DFT results

1. 2H-stacked MoS₂ (P63/mmc) in which osmium substitutes for 4.17% of the molybdenum atoms (impurity density 7.7×10²⁰ cm⁻³), layered bulk, q = 0 dopants in a periodic supercell, cell fixed at the host r2SCAN+rVV10 lattice, dopant site mm2, spin-orbit coupling not included: TASK on r2SCAN+rVV10 geometries (remark: not checked against measurements; one dopant per cell can't show mixed charge states) number of free carriers per dopant atom in the host bands 0.00
2. an Al vacancy near the interface of pseudomorphic Al0.5Ga0.5N on GaN(0001), 1.6 Å into the Al0.5Ga0.5N from interface 1, the Ga face, (0001), of GaN against Al0.5Ga0.5N, at a site bonded to 4 N, Fermi level at the VBM of GaN, against fcc Al: HISS (remark: one site in one model; the defect moves or rebonds away from this site; a hybrid's energy for a metal is a doubtful reference; not checked against measurements) E_f (q = +4) 6.16 eV, E_f (q = +3) 6.58 eV
3. the reaction Ti(CH3)Cl3(g) + 7/2 [AlH(CH3)2]2(g) → TiAl(s) + 3 Al(CH3)3(g) + 3 Al(CH3)2Cl(g) + 7/2 H2(g): optB88-vdW//rev-vdW-DF2 (remark: this method missed its lab check, putting depositions too far uphill) reaction energy from total electronic energies 1.81 eV, Δ_rG at 200 °C, p_i = 1 bar for every gas -1.88 eV, Δ_rG at 300 °C, p_i = 1 bar for every gas -2.60 eV, Δ_rG at 400 °C, p_i = 1 bar for every gas -3.31 eV
4. wurtzite AlN, Be_Al-O_N associate, charge 0, Cs symmetry, atom: the defect's O, with 3 Al as neighbours: r2SCAN single-atom spring constant k_max along the stiffest direction with all other atoms clamped 19.8 eV/Å², on-site force constant along the intermediate principal axis (all other atoms fixed) 18.5 eV/Å², on-site force constant along the softest direction (all other atoms fixed) 7.88 eV/Å²
5. H interstitial adjacent to the In-terminated InAs(001)/Al₂O₃ interface, 0.9 Å into the amorphous Al2O3 from interface 2, the lower cation-terminated (001) face of InAs against Al2O3, bonded to 1 O at charge +1, bonded to 1 Al at charge -1, Fermi level at the VBM of InAs, against H2 molecules: HSE06 (remark: one site in one model; not converged with the cell's size; its depth differs with its charge; not checked against measurements) E_f (q = -1) 1.74 eV
6. Si₂₈B₆P₄O₇₅ model of BPSG with three B and two P for every 14 Si, reaction B-O + HBr → B-Br + H-O of one molecule with one B-O bond, at the bond site of the lowest-energy saddle point identified: r2SCAN on r2SCAN+rVV10 geometries (remark: barely checked against measurements; the glass is a bond-switching model; probably about 0.2 eV too low, to judge by coupled cluster on molecules; the attacked bond doesn't fully break) barrier to reaction from the molecule's energetically most favourable state beside the bond 1.07 eV
7. La-doped t-HfO₂ (P42/nmc, 6.25% cation substitution, 1.56% of O sites vacant for charge compensation, dopants filling successive cation planes normal to the polar-phase c axis), no external stress, supercell composition Hf₃₀La₂O₆₃: LDA (remark: the same calculation in r2SCAN+rVV10 missed its lab check; the tetragonal cell is distorted, and is tetragonal only on average; linear only in small fields) mean static k value at fixed strain 41.5, lowest eigenvalue of the clamped static dielectric tensor 24.7, median principal value of the static relative permittivity tensor, constant strain 27.4, largest eigenvalue of the static dielectric tensor at fixed strain 72.3
8. amorphous Ga-Zn oxide (Ga:Zn = 5:1), Zn atom (neighbours O at 1.90, 1.95 and 1.98 Å; nearest metal Ga at 3.02 Å; 2.55 Å from the defect) at interstitial H (charge +1; as a hydroxyl; nearest metals Ga at 2.3 Å, Ga at 2.5 Å, Zn at 2.6 Å, Ga at 2.6 Å and Zn at 3.1 Å): LAK ΔSCF on r2SCAN geometries (remark: not checked against measurements; a learned potential made the glass; without the cell's charged background, about 0.2 eV higher per unit of positive charge) Zn 2p core-level binding energy shift relative to the Zn average in the defect-free film 0.68 eV
9. Al(CH₃)₃ on the (100) surface of rhodium: optB88-vdW//rev-vdW-DF2 (remark: the same calculation in rev-vdW-DF2 missed its lab check) chemisorption or physisorption energy (negative if bound) -2.20 eV, energy of formation from Al(s), CH₄(g) and H₂(g) -0.38 eV
10. amorphous SiO₂ surface at a coverage of 4.1 F atoms per nm², surface F atom (bonded to Si, and to Hf of the adsorbate; 0.1 Å above the adsorbate-free surface's top heavy atom) beside intact adsorbed Hf(MeCp)2Me(OMe), adsorbate coverage of 0.69 per nm²: HSE06 ΔSCF on r2SCAN+rVV10 geometries (remark: its lab check passed, but had no case like this; one small patch, and a learned potential made the glass; the surface is metastable, as it has a lower form; partly dissociated, with a bond stretched by over 18%) BE(F 1s) relative to E_vac of the surface prior to adsorption (single-line experimental calibration) 691.44 eV
11. a-In–Ga–Zn–O with cation ratio In:Ga:Zn = 1:1:2, O atom (bonded to 2 In and 2 Zn; to 2 In and 1 Zn without the defect; 1.81 Å from the defect) at an O vacancy (charge +2; the missing O was bonded to 2 In and 2 Zn; nearest metals Zn at 1.8 Å, In at 2.3 Å, In at 2.3 Å, Zn at 2.8 Å and Ga at 3.3 Å): r2SCAN (remark: such values missed their lab check; a learned potential made the glass; the sign means little, as η is near 1) nuclear quadrupole coupling constant C_Q of ¹⁷O 2.53 MHz, quadrupole asymmetry parameter η 0.91
12. ferroelectric orthorhombic HfO₂, Ti_Hf-Hᵢ associate, most stable geometry for each charge state: HSE06 (remark: the supercell may bias an open shell's anisotropy; not checked against measurements) ΔE^f (q = -2, E_F = E_v, hydrostatic, ΔV/V_0 = -1.5%) 63 meV, ΔE^f (q = -2, E_F = E_v, hydrostatic, ΔV/V_0 = +1.5%) -66 meV, change in defect formation energy at -2% biaxial strain in the (001) plane for charge state -2, with the Fermi level at the VBM -70 meV, change in defect formation energy at +2% biaxial strain in the (001) plane for charge state -2, with the Fermi level at the VBM -65 meV, formation energy relative to the unstrained crystal at -1% strain under [100] uniaxial stress, charge -2, Fermi energy at the valence band edge -61 meV, formation energy relative to the unstrained crystal at +1% strain under [100] uniaxial stress, charge -2, Fermi energy at the valence band edge 46 meV
13. GaF3(01-12) at its sixfold site, reaction Ga* + 3 F* + C2H6(g) → Ga vacancy + GaF2(C2H5)(g) + HF(g) at a top Ga atom (originally bonded to 6 F), 2.01 nm² cell: r2SCAN+rVV10 (remark: this method missed its lab check on which materials etch) overall reaction energy per removed atom 5.26 eV
14. one Cs atom on free-standing monolayer 1H-WS2 with a vacancy of one W and three of its S neighbours (cut from the upper face), where it lands from below: r2SCAN+rVV10 (remark: this method missed its lab check) out-of-plane position relative to the sheet center plane -3.72 Å
15. a-In–Ga–Zn–O with cation ratio In:Ga:Zn = 1:3:6, O atom (of a hydroxyl; neighbours Ga at 1.89 Å (which has 4 O), Zn at 2.14 Å (5 O), In at 2.27 Å (5 O); H at 1.005 and 2.28 Å; 1.0 Å from the defect) at two interstitial H from a split H2 (charge 0; as one H on metal and a hydroxyl; the metals nearest to either H are Zn at 1.7 Å, Zn at 1.8 Å, Ga at 2.3 Å, Zn at 2.5 Å and In at 2.7 Å): LAK on r2SCAN geometries (remark: such values missed their lab check; a learned potential made the glass; the sign means little, as η is near 1) nuclear quadrupole coupling constant C_Q of ¹⁷O 3.96 MHz, quadrupole asymmetry parameter η 0.99
16. Si(110), with one H on each top Si atom, etch step (*Si)(*SiH)2Si• + CF4(g) → (*Si)(*SiH)2SiF + CF3(g) (the dangling bond taking F from CF4), 1.25 nm² cell: HSE06-D3(BJ)//r2SCAN+rVV10 with a ωB97M-V cluster correction (remark: r2SCAN+rVV10 missed its lab check on barriers; semilocal DFT tends to lower or remove radicals' barriers) forward barrier from the adsorbed state 1.65 eV, transition state energy E_TS referenced to the free reactants 1.53 eV, energy barrier for the back reaction from the adsorbed product complex 1.87 eV, effective barrier (largest energy rise from an earlier to a later state along the pathway, including desorption) 1.65 eV
17. orthorhombic Hf0.5Zr0.5O2(100) on amorphous SiO2, O vacancy (charge -2; 0.4 Å into the orthorhombic Hf0.5Zr0.5O2 from the interface; nearest its centre are Si at 1.0 Å, Zr at 2.1 Å and Hf at 2.2 Å) in a stack: PBEsol on HSE06 geometries (remark: atoms' shifts narrowly missed their lab check; one small model of the interface; the alloy is an ordered stand-in) initial-state Si 2p XPS shift produced by the defect at a single atomic site 1.0 Å from its center -2.73 eV, initial-state Zr 3d XPS shift produced by the defect at a single atomic site 2.1 Å from its center -1.14 eV, initial-state Hf 4f XPS shift produced by the defect at a single atomic site 2.2 Å from its center -1.06 eV, initial-state O 1s XPS shift produced by the defect at a single atomic site 2.3 Å from its center -1.41 eV, initial-state O 1s XPS shift produced by the defect at a single atomic site 2.4 Å from its center -0.43 eV, defect-induced O 1s BE shift without final-state effects (one atom 2.5 Å from the defect center, lower signed value of the 2 site types there) -0.80 eV
18. rhombohedral Bi2Te3 [R-3m], Zr on Bi's site: DD-RSH-CAM nearest-neighbour Zr–Te distance, charge state +1 2.90 Å, Zr off-site displacement, q = +1 0.23 Å
19. gaseous ScCl3(NMe3), name: trichloro(trimethylamine)scandium: ωB97X-D3(BJ) ZPE 3.482 eV
20. a Ga vacancy near the interface of Al2SiO5 on GaN(0001), 1.5 Å into the GaN from interface 2, the N face, (000-1), of GaN against Al2SiO5, at a site bonded to 4 N: r2SCAN (remark: one site in one model; not converged with the cell's size; the same calculation in HSE06 missed its lab check) effective correlation energy U_eff at charge state -2 0.94 eV
21. Si₃Ge in the P-4m2 structure with 0.521% substitution of Si by As (1.9×10²⁰ cm⁻³), ordered alloy, periodic array of neutral dopants, site beside 2 Si and 2 Ge, at the undoped r2SCAN lattice, a competing form, moved to the site beside 4 Si, site symmetry -42m: r2SCAN (remark: not checked against measurements) energy relative to the preferred form with site symmetry mm2 0.04 eV, average bond length around As 2.431 Å, As off-center displacement 0.00 Å
22. Mg-substituted AlSb (F-43m, 3.12% Mg occupancy on the Al site, 5.4×10²⁰ cm⁻³), neutral dopants in a periodic supercell, lattice constants fixed at the undoped r2SCAN+rVV10 values, without SOC: HSE06 on r2SCAN geometries (remark: this method missed its lab check) theoretical bandgap shift of the undoped host with the same number of holes and a uniform compensating background 0.001 eV, m*_opt (undoped host + jellium, same hole concentration) 0.412 m_0, unscreened plasma energy E_p of the host crystal with the same hole density compensated by jellium instead of dopant ions 1.34 eV
23. a-In–Ga–Zn–O with cation ratio In:Ga:Zn = 5:1:3, O atom (bonded to 4 In; 3.27 Å from the defect) at interstitial H (charge -1; as H on metal; nearest metals Zn at 1.7 Å, Zn at 1.9 Å, In at 2.3 Å, Ga at 2.4 Å and Zn at 3.1 Å): r2SCAN (remark: not checked against measurements; a learned potential made the glass; usually not the lowest form at this charge; without the cell's charged background, about 0.2 eV higher per unit of positive charge; with the core hole its sign may differ) O 1s XPS binding energy shift (initial-state approximation) referenced to the mean of all O sites in the defect-free film -0.28 eV, initial-state O 1s core-level shift (CLS) from the same atom's binding energy in the pristine structure -0.30 eV
24. Cd-Se bond breaking by H₃PO₄(aq) in CdSe modeled as a Cd(OH)(H₂O)₂-SeH cluster, with 3 extra water molecules treated explicitly, 1 mol L⁻¹ etchant, direct pathway involving no adduct: PBE0-D3(BJ)/SMD//B3LYP-D4 (remark: this method missed its lab check; includes the metal's uptake of water; the metal may hold too few waters) Gibbs free energy of the reactant complex relative to the separated reactants at 25 °C -60.0 kJ mol⁻¹, Gibbs energy of the transition state relative to the separated reactants (2 Cd-O bonds form and Cd-Se breaks, 25 °C) -2.6 kJ/mol, ΔG of the product complex vs. separated reactants (25 °C) -14.2 kJ mol⁻¹
25. alpha-Al₂O₃ [R-3c, rhombohedral], Ruᵢ, charge +1, spin 1/2, about Ci symmetry, nucleus: O with 4 Al at 1.85 to 1.99 Å, 4.69 Å from the atom with the most spin, mean of 2 alike: HSE06 isotropic ¹⁷O hyperfine constant A_iso -4.45 MHz, ¹⁷O anisotropic HFCC A_aniso (A∥ = A_iso + 2A_aniso) -0.57 MHz, nuclear quadrupole coupling constant of ¹⁷O 2.29 MHz, η 0.66, Voronoi spin population of the atom 0.004 electrons, spin-up minus spin-down p occupation in the atom's PAW sphere 0.002 electrons
26. amorphous In-Zn-O with In:Zn = 1:5, interstitial H (charge 0; as H on metal; nearest metals Zn at 1.7 Å, Zn at 1.7 Å, Zn at 2.4 Å, Zn at 2.5 Å and Zn at 2.9 Å): HSE06 (remark: not checked against measurements; a learned potential made the glass; the structure isn't a minimum in HSE06) energy relative to the average of the two neighboring charge states, positive if this configuration is never stable, with only the hydride counted at -1 2.02 eV
27. InF₃(01-12) surface, reaction In(CF3COO)2* + F* → In vacancy + InF(CF3COO)2(g) at a top In atom (originally bonded to 6 F), A = 1.17 nm² per surface cell: r2SCAN+rVV10 (remark: not checked against measurements; a state may be metastable) desorption energy (E_des) of the etch product 4.87 eV
28. gas-phase dissociative ionization e⁻ + CoCp(CO)(CNMe) → CoCp(CO) + CNMe⁺ + 2 e⁻, CNMe: methyl isocyanide: r2SCAN-D4//ωB97X-D3(BJ) (remark: not checked against measurements; the double hybrid and the other functionals disagree) 0 K thermochemical limit for the reaction 12.95 eV
29. clean c-TaN(100) with a distorted structure, Si atom (bonded to 3 H and N, and to N of the surface) of intact adsorbed SiH3(NiPr2), adsorbate coverage of 0.65 per nm²: RPBE ΔSCF on r2SCAN+rVV10 geometries (remark: its lab check passed, but had no case like this; the thin slab distorts; the surface is metastable, as it has a lower form; the slab is probably too thin, so it may be 0.4 eV off; at best metastable, as a reacted form is lower) Si 2p3/2 binding energy (referenced to the Fermi level, calibrated to one measured line) 101.68 eV
30. a-In–Ga–Zn–O with cation ratio In:Ga:Zn = 5:1:6, Zn atom (bonded to 4 O at 1.86 to 1.98 Å), quenched structure 5, no defects: r2SCAN (remark: such values missed their lab check; a learned potential made the glass) C_Q (e²qQ/h) of ⁶⁷Zn -13.6 MHz, quadrupole asymmetry parameter η 0.50
31. vacant Si site near the boundary between Si₃N₄ and a Si(111) substrate, 4.6 Å into the Si from interface 1, at a site bonded to 4 Si: TASK (remark: one site in one model; a nearby site is lower; a lower state of another sort isn't counted; the same calculation in HSE06 missed its lab check) effective correlation energy U_eff at charge state +1 0.35 eV, effective correlation energy U_eff at charge state 0 0.95 eV
32. zircon-type HfSiO₄, P_Si-Ti_Hf associate, charge -2, spin 1/2, about C1 symmetry, nucleus: O with 1 Si at 1.62 Å, 1 Ti at 2.11 Å and 1 Hf at 2.21 Å, 2.11 Å from the atom with the most spin: HSE06 (remark: the sign means little, as η is near 1) nuclear quadrupole coupling constant of ¹⁷O 2.78 MHz, η 0.94